Calculated properties

## LaNiIn (space group P-62m), (10-10) surface, 19.2 Å film
PBEsol results
vacuum work function: 2.8 eV

## PdNi$_5$Se$_8$ (space group I$\bar{4}$m2, #119)
r2SCAN results
electronic density of states near the Fermi level (within about 0.4 eV): 0.572 states/eV per atom

## C$_2$N$_2$H$_5$Cl (space group Cmc2$_1$, #36)
r²SCAN+D3(BJ) results
cell volume per atom: 11 Å³ per atom

## Ru$_5$Rh (space group Cm, #8), (010) surface plane, 5.4 Å thick film
PBEsol results
surface energy σ: 3.7 J/m^2